Calculated properties

Within transition-state theory on HSE06-D3(BJ)//r2SCAN+rVV10, the reaction O-H* + (O)2Ti(OiPr)2* → (O)3Ti(OiPr)* + iPrOH (later ligand exchange; following O-H* + Ti(OiPr)4 → O-Ti(OiPr)3* + iPrOH and then O-H* + O-Ti(OiPr)3* → (O)2Ti(OiPr)2* + iPrOH; the grafted Ti is bonded to two O and one OH of the surface) on α-Al2O3(0001) hydroxylated to 15.3 bridging OH/nm² (in-plane supercell area of 1.37 nm²) (remark: r2SCAN+rVV10 missed its lab check on barriers; the products lie above the transition state) is found to have a common logarithm of the rate constant in s⁻¹ for passing over the barrier from the start of the reaction path at 100 °C of 9.0, a common logarithm of the rate constant in s⁻¹ for passing over the barrier from the start of the reaction path at 200 °C of 9.8, a common logarithm of the rate constant in s⁻¹ for passing over the barrier from the start of the reaction path at 300 °C of 10.4 and a common logarithm of the rate constant in s⁻¹ for passing over the barrier from the start of the reaction path at 400 °C of 10.7.
a free-standing (211) film of 5 cation layers cut from antipolar orthorhombic (Pbca) Hf0.5Zr0.5O2 (indexed on a 10.0 × 5.2 × 5.1 Å cell, Hf and Zr in alternate planes, with 4 × (O replaced by NH) on each face per 90 Å² cell) was studied in r2SCAN+rVV10 (remark: not checked against measurements; sensitive to the arrangement of H), where its absolute difference in E_vac between the top and bottom surfaces equals 0.04 eV and its ΔIP vs. bare film (bulk VBM reference, mean of both surfaces) equals -0.92 eV.
Within HSE06 on r2SCAN geometries, Be_i at the interstitial-type Frank partial in Si [Fd-3m] (Burgers vector 1/3⟨111⟩, line along ⟨110⟩, fault plane (111), core structure: 5/7 ring, with every atom fourfold, one defect per 15.4 Å of line) (remark: not checked against measurements) is found to have a most stable charge state at the dislocation core with the Fermi level at mid-gap of 0.00 e, an equilibrium charge state q in the bulk for E_F = E_VBM + E_g/2 of 1 e, an ε(+2/0) − E_VBM,bulk at the core of 0.33 eV, a Fermi level above the bulk VBM at which the defect in the bulk changes between charge states +2 and +1 of 0.42 eV and a Fermi level above the bulk VBM at which the defect in the bulk changes between charge states +1 and 0 of 0.89 eV.
Ti diffusion along the Ir(111)/Si-terminated 3C-SiC(111) coincidence interface (near-coincidence 4:3 cell, rotated through 30°, SiC layer under 1.9% and 1.9% in-plane strain) was studied in DFT-r2SCAN (remark: this method missed its lab check; an idealized interface), where its total activation energy for diffusion along [-101] equals 4.09 eV, its total activation energy for diffusion along [1-21] equals 4.09 eV, its minimum activation energy over directions, referenced to bulk diffusion equals -0.34 eV and its difference between grain-boundary and bulk activation energies plus segregation energy (lowest-barrier direction) equals -0.53 eV.
Within rev-vdW-DF2, solid Mn(C11H25NPTe)2 (C11H25NPTe has SMILES CC(C)[N-]P(=[Te])(C(C)(C)C)C(C)(C)C) (molecular crystal, space group P21/c, Z = 4 in the primitive cell) (remark: the crystal's bond lengths may be wrong, to judge by measurements) is found to have a dens. of 1.559 g/cm³ and a lattice constant along the unique axis of 12.757 Å.
Within DFT-PBEsol, a cluster of 3 Sn atoms on a single layer of 1T-HfS2 (most stable cluster geometry obtained, surface reaction not included) (remark: the same calculation in r2SCAN+rVV10 missed its lab check) is found to have a cluster binding energy per atom vs. separated adatoms on the surface (positive = bound) of 0.02 eV and a single-atom removal energy, referenced to an isolated adatom on the surface of 0.30 eV.
Within DFT-r2SCAN, a nearest-neighbor V_Be–B_Be pair in wurtzite BeO [P63mc] (in the q = -1 charge state) (remark: such values missed their lab check, which had only other elements) is found to have an initial-state ΔE_B(Be 1s) w.r.t. perfect crystal (avg. of 2 atoms at r = 2.3 Å from defect center, lower-valued of 2 site types at this r) of -0.80 eV, an average initial-state Be 1s core-level shift (CLS, binding-energy scale) from pristine bulk for 2 atoms in the shell 2.3 Å from the defect center, higher in value of the shell's 2 environments of -0.53 eV, an initial-state chemical shift of the beryllium 1s binding energy for one atom 3.3 Å from the centre of the defect, referenced to the perfect lattice of -1.10 eV, an initial-state Be 1s core-level binding-energy shift relative to the perfect crystal, averaged over 2 atoms 3.5 Å from the defect center of -1.12 eV and an initial-state Be 1s core-level binding-energy shift relative to the perfect crystal, averaged over 2 atoms 3.8 Å from the defect center of -1.10 eV.
Ge(111), with one H on each top Ge atom, after adsorbing 6.4 H per nm² (1.25 nm² cell) was studied in r2SCAN+rVV10 (remark: a rebuilt layer, which a real surface needn't reach; from a provisional projection), where its initial mean ICOHP of intact Ge–Ge backbonds, surface Ge later bonded to 1 added H equals -5.28 eV and its ICOHP_avg,after of retained Ge–Ge back bonds for surface Ge coordinated by 1 added H equals -5.37 eV.
gaseous NiCl2(NCMe) (name: (acetonitrile)dichloronickel) was studied in binary-encounter-Bethe (BEB) theory on G0W0 levels//ωB97X-D3(BJ) (remark: not checked against measurements), where its total EI cross section (70 eV) equals 16.0 Å², its total EI cross section (100 eV) equals 15.9 Å², its total EI cross section (200 eV) equals 13.3 Å², its total EI cross section (500 eV) equals 8.23 Å² and its total EI cross section (1000 eV) equals 5.13 Å².
W_Ga in zinc-blende GaP [F-43m] (charge +1, spin 1, about Td symmetry, nucleus: P with 4 Ga at 2.35 to 2.37 Å, 5.94 Å from the atom with the most spin, mean of 12 alike) was studied in DFT-HSE06 (remark: the isotropic part lacks core polarization), where its ³¹P isotropic hyperfine interaction a_iso equals 3.54 MHz and its dipolar ³¹P hyperfine coupling T (A∥ = A_iso + 2T) equals 0.68 MHz.
Within RPBE on r2SCAN geometries, Co_Si in Mo3Si [Pm-3n] (chemical potentials bounded by the elemental phases or spontaneous vacancy formation, competing compounds not considered) (remark: not checked against measurements) is found to have a solution energy of Co under Mo-rich conditions, relative to bulk Co of 0.21 eV and a solution energy of Co under Si-rich conditions, relative to bulk Co of 1.43 eV.
In-N bond breaking by HF2⁻(aq) in InN modeled as an InCl2(H2O)-NHIn(OH)2(H2O) cluster (3 added explicit waters, c(etchant) = 1 mol/L, via initial addition of the new group to the metal) was studied in ωB97M-V/SMD//B3LYP-D4 (remark: this method missed its lab check; includes the metal's uptake of water; the metal may hold too few waters; forms with a further bridge, which can be much lower, were left out), where its G(reactant complex) − G(separated reactants) at 25 °C equals -40.8 kJ mol⁻¹, its relative Gibbs energy of TS1 (In-F formation, 25 °C, separated reactants taken as zero) equals -15.5 kJ mol⁻¹, its relative free energy of the pre-cleavage intermediate carrying a new non-aqua ligand on the metal (25 °C, sum of isolated reactants set to zero) equals -58.0 kJ mol⁻¹, its Gibbs free energy of TS2 (In–N bond cleavage with H transfer) relative to the separated reactants at 25 °C equals 1.4 kJ mol⁻¹ and its Gibbs free energy of the product complex relative to the separated reactants at 25 °C equals -79.4 kJ mol⁻¹.
V_O defect in the interface region of a-La2O3 on a-HfO2 (site in the amorphous HfO2 film, 5.2 Å off interface 2, CN = 3 (Hf)) was studied in DFT-HSE06 (remark: one site in one model; this method missed its lab check), where its isotropic HFCC (177Hf) of the atom with the largest spin population, charge state +1 equals 150.5 MHz.
Within DFT-r2SCAN, cleavage along the (100) plane of CaF2 [Fm-3m] (fluorite structure, the atoms of one plane divided between the two faces, both surfaces F-terminated) (remark: this cut was chosen for its relaxed work, and a flat one may break fewer bonds; on a k-mesh that may miss the band edges) is found to have a calculated band-gap energy at an unrelaxed cleavage opening of 1.4 Å of 5.68 eV, a calculated band-gap energy at an unrelaxed cleavage opening of 1.9 Å of 5.60 eV, a calculated band-gap energy at an unrelaxed cleavage opening of 2.6 Å of 5.62 eV and a calculated band-gap energy at an unrelaxed cleavage opening of 3.6 Å of 5.68 eV.
Within DFT-r2SCAN, an O atom (bonded to 1 In and 2 Ga; 3.52 Å from the defect) at an O vacancy with one H 3.4 Å away (charge -1; as H on metal; the missing O was bonded to 3 In and 1 Ga; the metals nearest to the vacant site are In at 1.5 Å, In at 2.0 Å, Ga at 2.2 Å, In at 3.3 Å and Ga at 3.6 Å) in amorphous indium gallium oxide with an atomic In:Ga ratio of 1:1 (remark: not checked against measurements; a learned potential made the glass; metals trap two of the electrons, and in HSE06 such forms are almost never as stable as charge +1; without the cell's charged background, about 0.2 eV higher per unit of positive charge; with the core hole its sign may differ) is found to have an initial-state ΔBE(O 1s) vs. the O mean in the defect-free film of -0.12 eV and an initial-state chemical shift of the O 1s XPS binding energy from the same atom's defect-free value of 0.14 eV.
C_O near the a-Al2O3/a-InGa3Zn2O8 interface (in the amorphous InGa3Zn2O8, 1.0 Å away from interface 1) was studied in DFT-r2SCAN (remark: one site in one model; one charge is only metastable; the glass itself may hold the carrier; includes a wider rearrangement of the stack; an unsure charge correction; the same calculation in HSE06 missed its lab check), where its (+6/0) charge transition level above the VBM of amorphous InGa3Zn2O8 equals 2.02 eV.
N outdiffusion at Ru(10-15) (stepped surface) (1.0 N atoms/nm², from the lowest-energy site at a depth of 2.15–4.3 Å to the lowest-energy site within 2.15 Å below the surface) was studied in BEEF-vdW on rescaled rev-vdW-DF2 geometries (remark: the same calculation in rev-vdW-DF2 missed its lab check), where its zero-point-exclusive overall barrier height equals 1.01 eV.
Within r2SCAN with half a core hole, the O atom (of those within 4 Å) whose 1s level changes most at an O vacancy (charge 0) in amorphous In-Ga-Zn oxide (In:Ga:Zn = 10:1:1) (remark: such values missed their lab check; a learned potential made the glass; some sites may ionize in a larger cell; some sites aren't minima in HSE06; some sites include a lasting rearrangement of the glass) is found to have a mean shift of the O K-edge absorption onset for the 4 sites coordinated by 2 In and 1 Ga, relative to the same atom in the defect-free structure of -0.61 eV, an O K-edge XAS onset shift versus the same atom in the defect-free cell, averaged over 6 sites with 3 In neighbours of -0.49 eV, an O K-edge XAS onset shift versus the same atom in the defect-free cell, averaged over 8 sites with 4 In neighbours of -0.54 eV, an O K-edge absorption centroid shift relative to the same atom without the defect, averaged over 26 sites of -0.22 eV, a first-moment (centroid) shift ΔE of the O K-edge absorption versus the same atom in the defect-free host, lowest of 26 sites of -0.74 eV and an O K-edge absorption centroid shift relative to the same atom without the defect, maximum over 26 sites of 0.32 eV.
Ca on Ga's site next to a vacancy of N in wurtzite GaN [P63mc] (in its lowest form at each charge) was studied in DD-r2SCAN (remark: not checked against measurements), where its relaxation volume (charge state +2, electron reservoir at the VBM) equals 14.4 Å3, its relaxation volume of the defect with charge +2, electron chemical potential at the CBM equals 26.4 Å3, its formation energy shift per percent of tensile biaxial (001) strain, q = +2, at E_F = E_V equals -384 meV/%, its minimum ∂E_form/∂ε over orientations, uniaxial tension along [100] with lateral relaxation, charge state +2, Fermi level at E_v equals -134 meV/% and its max ∂E_form/∂ε for [100] uniaxial stress, tension positive, maximum taken over orientations, charge state q = +2, ε_F = VBM equals -127 meV/%.
Within HSE06 on r2SCAN+rVV10 geometries, antipolar orthorhombic (Pbca) Hf0.5Zr0.5O2 with Sc on 12.5% of the cation sites and compensating vacancies on 3.12% of the O sites (clamped to the polar phase's (001) plane at +2% biaxial strain, in its own lowest orientation, one quasi-random Hf14Zr14Sc4O62 cell) (remark: not checked against measurements) is found to have a calculated VBM–CBM gap (counting any defect levels) of 5.23 eV.
Within optB86b-vdW on r2SCAN geometries, Sb on Au's site in AuAl2 [Fm-3m] (rich limits set by the pure elements or spontaneous vacancies, ignoring other compounds) (remark: not checked against measurements) is found to have a solution energy of Sb under Au-rich conditions, relative to bulk Sb of 2.11 eV and a solution energy of Sb under Al-rich conditions, relative to bulk Sb of 0.79 eV.
Within PBEsol ΔSCF on r2SCAN+rVV10 geometries, a C atom (bonded to F and 2 C; one of 2 alike) of intact adsorbed hexafluorobutadiene on clean, dimerized Si0.5Ge0.5(100) with p(2x2) dimer buckling (surface concentration Γ = 0.82 nm⁻²) (remark: not checked against measurements; one random arrangement of the alloy; less sure, as electrons probably drifted into a level that the hole pulls down) is found to have a C 1s BE shift referenced to C bonded to 2 C and F in gas-phase C4F6 of -2.25 eV.
A Ta atom (in a molecule with no bond to the surface; bonded to 4 N) of intact adsorbed Ta(NtBu)(NEt2)3 on β-Si3N4(0001) with 6.0 NH2 and 6.0 NH per nm² (coverage 0.67 per nm²) was studied in PBEsol ΔSCF on r2SCAN+rVV10 geometries (remark: its lab check passed, but had no case like this; its calibration, in a metal, may not carry over; less sure for a transition metal in a compound), where its Ta 4f7/2 core ionization energy (relative to the vacuum level of the surface with no adsorbate, calibrated using one experimental peak) equals 27.85 eV.
I-doped ZnSe (F-43m, 6.9×10²⁰ cm⁻³, 3.12% of Se sites substituted) (neutral dopants in a periodic supercell, undoped r2SCAN lattice parameters, without SOC) was studied in HSE06 on r2SCAN geometries (remark: this method missed its lab check; the sampled k-points may miss some valleys), where its Fermi energy E_F above the valence-band maximum (VBM) equals 3.547 eV, its increase in the optical gap ΔE_g,opt equals 1.297 eV, its optical effective mass of electrons m*_opt equals 0.366 m_0 and its unscreened plasma frequency equals 1.61 eV.